Compound & Case & Theory & Remark & Energy difference from the AcBbA BcCaB-stacked bilayer [meV per unit cell] & Vertical distance between the nearest atomic planes of adjacent layers [Å] \\
\hline
a bilayer of α-In2Se3-type In2S3 (fourfold side down) on α-In2Se3-type In2S3 (fourfold side up) midway between AcBbA BcCaB and AcBbA CaAbC stacking & at +2% biaxial strain, sites lettered from the bottom, anions in capitals & rev-vdW-DF2 & not checked against measurements; a layer's own planes slip at some shifts, so it may keep its form only by symmetry & 23.34 & 3.071 \\